Calculated properties

compound & case & method & remark & In 3d chemical shift in binding energy, referenced to the average of all In sites in the defect-free film [eV] \\
\hline
amorphous-phase InGaZnO₄ & In atom (with a share of the trapped electrons; neighbours O at 2.10, 2.23, 2.25, 2.36 and 2.44 Å; nearest metal In at 2.79 Å; 5.1 Å from the defect) at interstitial H (charge -1; as a hydroxyl; nearest metals Zn at 2.4 Å, Ga at 2.5 Å, Ga at 2.5 Å, In at 2.7 Å and Zn at 3.2 Å) & HSE06 ΔSCF on r2SCAN geometries & not checked against measurements; a learned potential made the glass; metals trap two of the electrons, and in HSE06 such forms are almost never as stable as charge +1; includes a lasting rearrangement of the glass; without the cell's charged background, about 0.2 eV higher per unit of positive charge & -0.41 \\